Computed values

## [Mn(C<sub>2</sub>H<sub>5</sub>O<sub>7</sub>P<sub>2</sub>)(H<sub>2</sub>O)<sub>4</sub>]- in aqueous media, octahedral, sextet, ligand bound by 2 phosphoryl O, protonated at alcohol O and phosphoryl O; ligand, in any protonation state: 1-hydroxyethane-1,1-diphosphonate
B3LYP-D4/C-PCM with 12 explicit outer waters results
mean bond length from Mn to the ligand's phosphoryl O: 2.177 Å
mean bond length from Mn to water: 2.249 Å
number of hydrogen bonds donated to the outer waters: 6
number of hydrogen bonds accepted from the outer waters: 11